Calculated properties

monoclinic HfZr$_{5}$N$_{6}$ (space group Cm), -2.4% biaxial strain parallel to (001)
functional: GGA-PBE
computed bandgap: 0.00 eV